- K3CO3F (R-3c, No. 167): r²SCAN enthalpy of formation -2.17 eV atom⁻¹
- Zn3Li (P63/mmc, No. 194): r²SCAN enthalpy of formation -0.16 eV atom⁻¹
- Ti2NaN3 (Cmc21, No. 36): r²SCAN enthalpy of formation -1.42 eV atom⁻¹
- AlScCuO4 (Cm, No. 8): r²SCAN enthalpy of formation -2.68 eV atom⁻¹
- Hg3BO3 (R-3c, No. 167): r²SCAN enthalpy of formation -1.06 eV atom⁻¹
- LaAl3S6 (R3): r²SCAN enthalpy of formation -1.51 eV atom⁻¹
- BeMoSi (P4/nmm, No. 129): r²SCAN enthalpy of formation -0.15 eV atom⁻¹
- AuCaP (P63/mmc, No. 194): r²SCAN+rVV10 enthalpy of formation -1.00 eV atom⁻¹
- ULiSiO5 (Cc, No. 9): HSE06 enthalpy of formation -3.12 eV atom⁻¹
- NaHSe (sodium hydrogen selenide) (P21/m, No. 11): rev-vdW-DF2 enthalpy of formation -0.58 eV atom⁻¹; vs observed: NaHSe (II, R-3m): formation enthalpy = -27.8 kcal/mol
- WNbKO6 (R3m, No. 160): r²SCAN enthalpy of formation -2.56 eV atom⁻¹
- Hg3Se2Br2 (I213): r²SCAN+rVV10 enthalpy of formation -0.44 eV atom⁻¹
- Ac2CoGaO6 (Fm-3m): r²SCAN+U enthalpy of formation -2.79 eV atom⁻¹
- RhPd2H2 (I4/mmm): r²SCAN enthalpy of formation 0.04 eV atom⁻¹
- BiSrI (I4/mmm, No. 139): r²SCAN+rVV10 enthalpy of formation -1.37 eV atom⁻¹
- beta-uranyl sulfate (P21/c, No. 14): r²SCAN enthalpy of formation -2.37 eV atom⁻¹; vs observed: formation enthalpy = -1845.1 kJ/mol (β, 298.15 K, solution calorimetry)
- AgLi2Sb (F-43m, No. 216): r²SCAN+rVV10 enthalpy of formation -0.49 eV atom⁻¹
- TaCsS3 (P63mc, No. 186): r²SCAN+rVV10 enthalpy of formation -1.36 eV atom⁻¹
- InFe2CuSe4 (I-42m, No. 121): r²SCAN enthalpy of formation -0.43 eV atom⁻¹
- RbSeO2F (Ama2), no spin: r²SCAN enthalpy of formation -1.65 eV atom⁻¹
- Au2Cu (I4/mmm, No. 139): GGA-PBEsol enthalpy of formation -0.04 eV atom⁻¹
- NaKB2O4 (R32, No. 155): r²SCAN enthalpy of formation -2.42 eV atom⁻¹
- Li2PbCl6 (R3): r²SCAN+rVV10 enthalpy of formation -1.43 eV atom⁻¹
- HgLa2O2Se2 (P42/nmc, No. 137): r²SCAN enthalpy of formation -2.51 eV atom⁻¹
- SnSe (tin monoselenide) (P63mc, No. 186): HSE06+D3 enthalpy of formation -0.41 eV atom⁻¹; vs observed: SnSe (Pnma): formation enthalpy = -88.7 kJ/mol (298.15 K)
- SnIn3CsAs2 (Imm2, No. 44), spin-restricted: r²SCAN enthalpy of formation -0.29 eV atom⁻¹
- Ag2BaO4 (I41/a, No. 88): r²SCAN enthalpy of formation -1.07 eV atom⁻¹
- Ta2MgC (P63/mmc, No. 194): r²SCAN enthalpy of formation -0.35 eV atom⁻¹
- LiBr3·2H2O (P2/m, No. 10): r²SCAN+rVV10 enthalpy of formation -0.98 eV atom⁻¹
- defect pyrochlore W2CsO6: r²SCAN enthalpy of formation -2.35 eV atom⁻¹
- Ca2CuZn (P63/mmc): r²SCAN+rVV10 enthalpy of formation -0.14 eV atom⁻¹
- VLiNa2O4 (Pc, No. 7): r²SCAN+rVV10 enthalpy of formation -2.43 eV atom⁻¹